Simulation summary

| Formula | Symmetry | Theory | Mean atoms-in-molecules (AIM) basin volume for Cr [Å^3] | Mean atoms-in-molecules (AIM) basin volume for O [Å^3] | Mean atoms-in-molecules (AIM) basin volume for H [Å^3] |
|---|---|---|---|---|---|
| β-CrHO2 | Pmn21, orthorhombic | r2SCAN+U | 7.7 | 11.2 | 1.1 |